r2SCAN ΔSCF on r2SCAN+rVV10 geometries gives a surface Zr atom (bonded to 6 O, and to N of the adsorbate; 1.5 Å below the adsorbate-free surface's top heavy atom; one of 2 alike) beside intact adsorbed HfCp(NMe2)3 on hydroxylated monoclinic ZrO2(-111), with 4.5 bridging OH per nm² (coverage 0.75 per nm²) (remark: its lab check passed, but had no case like this; partly dissociated, with a bond stretched by over 18%; its calibration, in a metal, may not carry over; at best metastable, as a reacted form is lower; a bond of the surface opens; less sure, as electrons probably drifted into a level that the hole pulls down; less sure for a transition metal in a compound) a BE(Zr 3d5/2) relative to E_vac of the surface prior to adsorption (single-line experimental calibration) of 186.06 eV.
PBEsol ΔSCF on r2SCAN+rVV10 geometries predicts that a Zr atom (bonded to 4 N, and to 2 Si of the surface) of intact adsorbed Zr(NEtMe)4 on p(2×2) asymmetric-dimer reconstruction of clean Si(100) (coverage 0.42 per nm²) (remark: its lab check passed, but had no case like this; partly dissociated, with a bond stretched by over 18%; its calibration, in a metal, may not carry over; less sure, as electrons probably drifted into a level that the hole pulls down; less sure for a transition metal in a compound) has a BE(Zr 3d5/2) relative to E_vac of the surface prior to adsorption (single-line experimental calibration) of 185.53 eV.
HSE06 ΔSCF on r2SCAN+rVV10 geometries gives a Zr atom (in C6H18N3Zr; bonded to 3 N, and to F and O of the surface) of reacted Zr(NMe2)4 (split into C6H18FN3Zr (with F from the slab, on O and Si) and C2H6N (on Si)) on α-cristobalite SiO₂(101) surface with 4.9 F atoms per nm² (coverage 0.61 per nm²) (remark: its lab check passed, but had no case like this; its calibration, in a metal, may not carry over; other products may be lower; less sure for a transition metal in a compound) a BE(Zr 3d5/2) relative to E_vac of the surface prior to adsorption (single-line experimental calibration) of 187.55 eV.
PBEsol ΔSCF on r2SCAN+rVV10 geometries predicts that a Zr atom (bonded to 4 N, and to 2 Ge of the surface) of intact adsorbed Zr(NMe2)4 on p(2×2) asymmetric-dimer reconstruction of clean Ge(100) (coverage 0.78 per nm²) (remark: its lab check passed, but had no case like this; its calibration, in a metal, may not carry over; less sure, as electrons probably drifted into a level that the hole pulls down; less sure for a transition metal in a compound) has a BE(Zr 3d5/2) relative to E_vac of the surface prior to adsorption (single-line experimental calibration) of 185.37 eV.
PBEsol ΔSCF on r2SCAN+rVV10 geometries predicts that a Zr atom (in C9H17N2Zr; bonded to 2 N and 5 C, and to 2 O of the surface) of the adsorbed product of the step O-H* + ZrCp(NMe2)3 → O-Zr(C5H5)(NMe2)2* + HNMe2 on amorphous HfO2 with 6.7 OH per nm² (coverage 0.84 per nm²) (remark: its lab check passed, but had no case like this; one small patch, and a learned potential made the glass; its calibration, in a metal, may not carry over; the product may have lower forms; less sure for a transition metal in a compound) has a BE(Zr 3d5/2) relative to E_vac of the surface prior to adsorption (single-line experimental calibration) of 185.13 eV.
HSE06 ΔSCF on r2SCAN+rVV10 geometries gives a Zr atom (in C12H33N4Zr; bonded to 4 N, and to O of the surface) of reacted Zr(NEtMe)4 (turned into C12H33N4Zr (with H from the slab, on O)) on non-crystalline Al₂O₃ carrying 7.2 OH per nm² of surface (coverage 0.45 per nm²) (remark: its lab check passed, but had no case like this; one small patch, and a learned potential made the glass; the surface is metastable, as it has a lower form; its calibration, in a metal, may not carry over; other products may be lower; less sure for a transition metal in a compound) a BE(Zr 3d5/2) relative to E_vac of the surface prior to adsorption (single-line experimental calibration) of 185.77 eV.
r2SCAN ΔSCF on r2SCAN+rVV10 geometries predicts that a Zr atom (in C4H13N2OZr; bonded to 2 N and O, and to 3 O of the surface) of the adsorbed product of the step O-Zr(NMe2)3* + H2O → O-Zr(NMe2)2(OH)* + HNMe2 (earlier: Zr(NMe2)4 binds at O-H and loses NMe2 as HNMe2) on hydroxylated hexagonal La₂O₃(0001) surface at a coverage of 10.0 OH nm⁻² (coverage 0.83 per nm²) (remark: its lab check passed, but had no case like this; one of several forms of this termination; the surface is metastable, as it has a lower form; its calibration, in a metal, may not carry over; the product may have lower forms; a little less sure, as it converged slowly; less sure for a transition metal in a compound) has a BE(Zr 3d5/2) relative to E_vac of the surface prior to adsorption (single-line experimental calibration) of 184.17 eV.